Compound & Space group & Case & Functional & Remark & Result \\
\hline
N_O in a-InGaZnO₄ & - & 3-fold O site, pre-defect distances 1.85/1.86 Å to Ga and 2.11 Å to Zn & HISS & a learned potential made the glass; not checked against measurements, and a related check on crystals missed; a single hole may be bound too weakly; one site in one model & (0/−) charge transition level below the CBM 1.16 eV; (0/−) charge transition level above the VBM 2.11 eV \\
CaAg & Cmcm & - & HSE & not checked against measurements & ballistic conductance per unit area across the (001) plane 0.631 ×10¹⁵ S/m²; ballistic conductance per unit area across the (100) plane 0.425 ×10¹⁵ S/m²; ballistic conductance per unit area across the (010) plane 0.499 ×10¹⁵ S/m²; ballistic conductance per unit area across the (110) plane 0.450 ×10¹⁵ S/m²; ballistic conductance per unit area across the (101) plane 0.576 ×10¹⁵ S/m²; ballistic conductance per unit area across the (011) plane 0.628 ×10¹⁵ S/m² \\
rhombohedral MoS₂ & - & substitutional In on the Mo site & HSE & not checked against measurements & highest stable charge state 0.00 e \\
Si2N2O & Cmc21 & vacancy of Si, net spin 1 μB at charge -3 and 0 μB at charge -4 & HISS & an unsure charge correction; such barriers missed their lab check, and real ones can be far lower & height of the crossing point above the initial-state minimum in the configuration coordinate diagram, electron capture at q = -3 0.36 eV; E_b (Marcus), electron capture, q = -3 0.40 eV \\
C15 YPt₂ & - & after r2SCAN structural relaxation & HSE06 + Boltzmann transport with a constant mean free path & the same calculation in r2SCAN missed its lab check & ordinary Hall coefficient R_0 in the weak-field limit at 295 K (negative for electron-like carriers) 2.77 ×10⁻¹⁰ m³/C \\
amorphous Ga-Zn mixed oxide with a molar Ga-to-Zn ratio of 1:1 & - & Zn atom (neighbours O at 2.00, 2.01, 2.02, 2.19 and 2.45 Å; H at 1.72 Å; nearest metal Ga at 2.95 Å; 1.72 Å from the defect) at interstitial H (charge 0; as H on metal; nearest metals Zn at 1.7 Å, Zn at 1.8 Å, Ga at 3.2 Å, Ga at 3.3 Å and Ga at 3.3 Å) & LAK on r2SCAN geometries & a learned potential made the glass; the structure isn't a minimum in HSE06; the isotropic part lacks core polarization; this form is never the stable one in HSE06 & ⁶⁷Zn isotropic hyperfine parameter A_iso -38.3 MHz; smallest-magnitude ⁶⁷Zn A-tensor principal component -18.0 MHz; intermediate-magnitude principal value of the ⁶⁷Zn hyperfine tensor -37.9 MHz; ⁶⁷Zn hyperfine tensor eigenvalue of greatest magnitude -59.1 MHz \\
CH3CH2CH adsorbed on Ir(111) & - & - & rev-vdW-DF2 & this method missed its lab check & formation energy referenced to gas-phase CH₄ and H₂ 1.60 eV \\
antipolar orthorhombic (Pbca) HfO2 & - & clamped to the polar phase's (011) plane at -3% biaxial strain, in its own lowest orientation & r²SCAN & not checked against measurements & computed E_gap 4.92 eV \\
gas-phase dissociation Cu(acac)2 → Cu(acac) + acac & - & acac: acetylacetonato & ωB97M-V//ωB97X-D3(BJ) & not checked against measurements & BDE at 0 K 3.02 eV \\
SiBrCl(ads) → SiBr(ads) + Cl(ads) on hexagonal MoSi₂(101̄1) (Si termination) & - & - & rev-vdW-DF2 & this method missed its lab check & forward barrier E_a,fwd, referenced to the adsorbed reactant 0.22 eV \\
rutile TiO2 with 1 Mg for Ti and 1 O vacancy in 8 formula units & - & lowest arrangement found, (110) film clamped to the lattice of IrO2, space group P1, the ideal rutile cell's axes a ≤ b & LDA & not checked against measurements; for one orientation of the dopants & a 4.454 Å; lattice constant b 4.456 Å; cell parameter along the c axis 3.140 Å; cell volume per formula unit 31.14 Å^3; largest departure of a unit-cell angle from 90° 1.9 deg \\
gas-phase electron-impact dissociative ionization PdBr + e⁻ → Pd⁺ + Br + 2e⁻ & - & - & CCSD(T)//ωB97X-D3(BJ) & not checked against measurements; includes a large, rough spin-orbit shift & E_th (thermochemical, 0 K) 10.64 eV \\
reaction of HCl with YF₂(H₂O)–OY(OH)₂(H₂O) (model compound for Y₂O₃) that cleaves the Y–O linkage in aqueous solution & - & extra explicit H2O: 3, etchant: 1 mol/L, preassociated, pathway: metal binds incoming ligand first & LC-ωPBE-D3(BJ)/SMD//B3LYP-D4 & this method missed its lab check; rough, as its top isn't a saddle; the metal has fewer neighbors than in many solids, so may react far more easily than its film; the metal may hold too few waters; ωB97M-V's barriers on metals are below measured ones; forms with a further bridge, which can be much lower, were left out & free energy of activation ΔG_act (25 °C, max. rise from reactants or any prior minimum) 42.2 kJ/mol; log10 k (Eyring, per bond, k in s⁻¹, 25 °C, 1 M preassociated etchant) 5.4 \\
gaseous Ga(SH)3 & - & name: tris(sulfanyl)gallium & PBE0-D3(BJ)//ωB97X-D3(BJ) & not checked against measurements & vertical IP 9.55 eV; first adiabatic ionization energy 9.24 eV; EA_ad 1.07 eV; vertical electron detachment energy of the anion 2.16 eV \\
ZrO₂:Ti (6.25 cat%) in the monoclinic P21/c phase & - & no applied stress, one SQS realization with cell contents Zr₃₀Ti₂O₆₄ & GGA-PBEsol & not checked against measurements & ΔE relative to the polar Pca2_1 phase -55.8 meV per formula unit \\
amorphous InGaZnO_x (In/Ga/Zn molar ratio 1/1/4) & - & Zn atom (bonded to 4 O; 2.47 Å from the defect) at an O vacancy (charge +2; the missing O was bonded to 1 In, 1 Ga and 1 Zn; nearest metals In at 2.3 Å, Zn at 2.5 Å, Ga at 2.7 Å, In at 3.4 Å and In at 3.5 Å) & LAK on r2SCAN geometries & such values missed their lab check; a learned potential made the glass & ⁶⁷Zn quadrupolar coupling constant C_Q 17.9 MHz \\
2H-AlN & - & substitutional Si on the N site, charge 0, spin 1/2, about C1 symmetry, nucleus: Al with 3 N at 1.88 to 1.89 Å and 1 Si at 2.25 Å, 2.25 Å from the atom with the most spin & HSE & the isotropic part lacks core polarization & ²⁷Al principal hyperfine constant A_ii (smallest in magnitude) -13.8 MHz; principal ²⁷Al hyperfine coupling of second-largest magnitude -14.8 MHz; aluminum-27 A-tensor principal value with the largest magnitude -15.5 MHz \\
V₈N & P4₂/mnm & after r2SCAN structural relaxation & LAK + Boltzmann transport with a constant mean free path & the same calculation in r2SCAN missed its lab check; so anisotropic that a polycrystal's value can lie far from the mean & initial slope dρ_H/dB of the ordinary Hall resistivity for B ∥ a at 295 K (negative if electron-like) 1.52 ×10⁻¹⁰ m³/C; low-field ordinary Hall coefficient R_H at 295 K for B ∥ c 2.39 ×10⁻¹⁰ m³/C; direction-averaged ordinary low-field Hall coefficient R_H at 295 K (negative for electrons) 1.81 ×10⁻¹⁰ m³/C \\
N-vacancy defect near the interface between SiO₂ and GaN(11̄00) & - & d = 6.2 Å from interface 2 into GaN, NN: 4 Ga & HSE & one site in one model; this method missed its lab check & defect transition level above the valence band of GaN for charge 0 → -1, without lattice relaxation after the transition 3.91 eV; relaxation energy after the vertical transition from charge 0 to -1 0.76 eV; defect transition level above the valence band of GaN for charge -1 → 0, without lattice relaxation after the transition 2.38 eV; relaxation energy after the vertical transition from charge -1 to 0 0.77 eV; configuration-coordinate difference ΔQ between the 0 and -1 charge states 3.2 amu^½ Å \\
a Si dangling bond (backed by two O and one Si) near the interface of SiO2 on Si(111) & - & 1.4 Å into the amorphous SiO2 from interface 1, total charge +1, reaction: Si-H + H on an anion → bare Si + H2 & HSE06 + transition-state theory with a kT/h prefactor & one path at one site in one model; the reactants have a lower arrangement; this method missed its lab check & log10 k_f (k_f in s⁻¹, ZPE-corrected) at 125 °C 5.7; log10 k_f (k_f in s⁻¹, ZPE-corrected) at 400 °C 8.8 \\
separation of gas-phase Ga(AsH₃) into neutral Ga and AsH₃ fragments & - & - & ωB97M-V//ωB97X-D3(BJ) & not checked against measurements & BDE at 0 K 0.08 eV \\
gas-phase reaction B(OEt)3 → B(OEt)2 + OEt & - & - & CCSD(T)//PBE0-D3(BJ) & not checked against measurements & bond strength as the dissociation enthalpy at T = 298 K 568.9 kJ/mol \\
OH-terminated a-MoO₃ (4.1 OH/nm²) as a model for molybdenum native oxide & - & reaction O-H* + Mo(NtBu)2(NMe2)2 → O-Mo(NtBu)2(NMe2)* + HNMe2 (Mo(NtBu)2(NMe2)2 = bis(tert-butylimido)bis(dimethylamido)molybdenum), 1.46 nm² periodic slab model & optB88-vdW//r2SCAN+rVV10 & not checked against measurements; one patch of a glass that a learned potential made & adsorbed-product state energy with respect to the isolated reactants -2.32 eV; reaction energy including product desorption, relative to the separated reactants -1.54 eV; desorption energy of the gaseous by-product 0.78 eV \\
beta-Si₃N₄ & - & interstitial H next to substitutional C on the N site, lowest formation energy configuration for each q & HSE & the pair may not be bound; not checked against measurements & defect relaxation volume in charge state -2 at E_F = E_VBM 7.9 Å^3; trace of the relaxation volume tensor for q = -2, E_F at the CBM 3.4 Å^3; biaxial strain coefficient of the formation energy ((001) plane, tensile strain positive) in charge state -2, Fermi energy at the valence-band maximum -220 meV/%; lowest slope of formation energy vs. tensile strain among defect orientations, uniaxial stress along [100], charge -2, Fermi level at the valence band maximum -136 meV/%; strain coefficient of the formation energy (tension positive) for uniaxial loading along [100] with free lateral relaxation, most positive over orientations, charge -2, Fermi level at E_V 15 meV/% \\